## R-3m RbLuO2(0001)/P63/mmc MoSe2(0001) interface
r²SCAN+rVV10 results
ideal work of separation (W_sep): 0.368 J/m2
closest atomic contact across the interface: 3.71 angstrom
interface dipole potential step ΔV: -2.94 eV

## I41/amd BaCu2O2(100) on top of F-43m AlAs(110)
r²SCAN+rVV10 with HSE06 band edges results
VBM of the film relative to the substrate: -0.0666 eV
CBM of the film relative to the substrate: 0.538 eV

## β-In0.25Ga1.75O3/β-Al0.75Ga1.25O3 interface grown on β-Ga2O3(001)
a dielectric-dependent hybrid + spin-orbit coupling results
remark: this method failed a lab check: barrier for holes
VBM of the first layer relative to the second layer: 0.0362 eV

## TiN(001) on Ta-ended TaN(0001) (ε-TaN structure)
r²SCAN+rVV10 results
separation work: 3.67 J/m2
interfacial distance: 2.07 angstrom

## Fm-3m Ag(111) on R-3m SrCN2(11-20), fit 3
r²SCAN+rVV10 with HSE06 band edges results
remark: this method failed a lab check: a barrier's change between two metals on one substrate
Ec − EF at the interface: 2.41 eV
EF − Ev at the interface: 2.00 eV

## R-3m SrSn2As2(0001)/P-31c Ti6O(0001) interface
r²SCAN+rVV10 results
ideal work of separation (W_sep): 2.84 J/m2
closest atomic contact across the interface: 2.47 angstrom
work function of the film minus that of the substrate: -0.688 eV

## F-43m ZnTe(100)/I-42m Cu2CdGeTe4(001) interface
r²SCAN+rVV10 results
ideal work of separation (W_sep): 0.913 J/m2
closest atomic contact across the interface: 2.56 angstrom
interface dipole potential step ΔV: 0.560 eV

## SO2F2 [P41212]
r²SCAN+rVV10 results
formation energy from the elements: -1.67 eV atom⁻¹